Calculated properties

Formula, System, Method, Remark, Initial-state contribution to the Ga 1s binding energy shift from the average over Ga atoms in the defect-free film [eV], "ΔEB(Ga 1s, initial state) with respect to the same site in the defect-free cell [eV]"
amorphous In-Ga-Zn oxide (In:Ga:Zn = 1:4:1), "Ga atom (bonded to 4 O; 3.21 Å from the defect) at an O vacancy (charge +2; the missing O was bonded to 3 Ga; nearest metals Ga at 1.6 Å, Ga at 2.3 Å, Ga at 3.0 Å, Ga at 3.2 Å and Ga at 3.3 Å)", r²SCAN, "not checked against measurements; a learned potential made the glass; includes a lasting rearrangement of the glass; without the cell's charged background, about 0.2 eV higher per unit of positive charge; with the core hole its sign may differ", 0.32, -0.08